| formula | case | method | remark | exit energy of the reflected Ar [eV] | Ar energy retention on reflection [%] | exit angle of the scattered Ar from the surface normal [°] | scattering angle of reflected Ar relative to the incident direction [°] |
|---|---|---|---|---|---|---|---|
| bare α-Al2O3(0001) | one impact of a neutral 50 eV Ar atom, incident along the normal, aimed at a point 0.1 Å from the highest Al atom, on a line that passes 0.10 Å from Al at the top and 1.61 Å from O 0.1 Å below the top, slab at 0 K | r2SCAN molecular dynamics | not checked against measurements; one trajectory, not a mean | 2.47 | 4.9 | 6 | 174 |